AuPd₂Sr₄ [R3m], R3m ordering, 75% unlike pairs by MS-PBEl (remark: doubtful: it includes the strain energy of another functional's geometry) -> energy relative to the R3̄m ordering with 100% unlike pairs -3.833 meV per atom
AlMo₄TiW₂ [R3m], R3m ordering, 75% unlike pairs by rMS-RPBEl (remark: doubtful: it includes the strain energy of another functional's geometry) -> energy relative to the R3̄m ordering with 100% unlike pairs 4.421 meV per atom
CuNi₅Sb₂ [R3̄m], R3̄m ordering, 50% unlike pairs by optPBE-vdW (remark: doubtful: it includes the strain energy of another functional's geometry) -> energy relative to the R3̄m ordering with 100% unlike pairs 88.16 meV per atom
Al₄Cu₂Fe [R3̄m], R3̄m ordering, 50% unlike pairs by rMS-RPBEl (remark: doubtful: it includes the strain energy of another functional's geometry) -> energy relative to the R3̄m ordering with 100% unlike pairs 71.75 meV per atom
AlNb₂Ru₄Ti [R3̄m], R3̄m ordering, 50% unlike pairs by SevenNet-l3i5 (machine-learned potential) -> energy relative to the R3̄m ordering with 100% unlike pairs 52.74 meV per atom